Simulation summary

PBEsol run on HfTaCd (space group P4/nmm) finished: density of states within about 0.2 eV of the Fermi energy = 0.693 states/eV per atom, Voigt–Reuss–Hill shear modulus = 42.82 GPa, modulus of elasticity (Hill average) = 114.0 GPa, elastic stiffness constant C11 = 160.8 GPa, elastic stiffness constant C12 = 96.65 GPa, elastic stiffness constant C13 = 101.1 GPa
HSE06 run on MgLu3O (space group Pm-3m), (111)-plane biaxial strain: +2% finished: density of states within about 0.2 eV of the Fermi energy = 0.474 states/eV per atom, energy relative to the unstrained structure = 8.157 meV/atom, average of the two in-plane principal stresses (tension taken as positive) = 3.039 GPa
r2SCAN run on Co2Fe3 (space group C2/m), (001) plane strained biaxially by +2.4%, remaining dimensions unchanged finished: density of states within about 0.2 eV of the Fermi energy = 0.440 states/eV per atom, spin polarization near the Fermi level = -37.42 %, maximum atom-resolved spin moment = 2.906 μ_B, energy relative to the unstrained structure = 18.69 meV/atom, average of the two in-plane principal stresses (tension taken as positive) = 10.25 GPa
PBEsol run on LaAg4Al2 (space group I4/mmm) finished: density of states within about 0.2 eV of the Fermi energy = 0.413 states/eV per atom, Voigt–Reuss–Hill shear modulus = 34.66 GPa, modulus of elasticity (Hill average) = 93.07 GPa, elastic stiffness constant C11 = 158.2 GPa, elastic stiffness constant C12 = 83.54 GPa, elastic stiffness constant C13 = 53.06 GPa
r2SCAN run on HfTaGaC (space group P-3m1), (11-20) plane strained biaxially by +1%, remaining dimensions unchanged finished: density of states within about 0.2 eV of the Fermi energy = 0.279 states/eV per atom, energy relative to the unstrained structure = 3.844 meV/atom, average of the two in-plane principal stresses (tension taken as positive) = 4.041 GPa
HSE06 run on ZrNi2Cu (space group P4/mmm) finished: density of states within about 0.2 eV of the Fermi energy = 0.221 states/eV per atom, average Fermi velocity = 7.462 10⁵ m/s
PBEsol run on WTi3C4 (space group P-6m2) finished: density of states within about 0.2 eV of the Fermi energy = 0.904 states/eV per atom
WC run on WRu2Ge (space group P4/mmm) finished: density of states within about 0.2 eV of the Fermi energy = 0.701 states/eV per atom, average Fermi velocity = 4.787 10⁵ m/s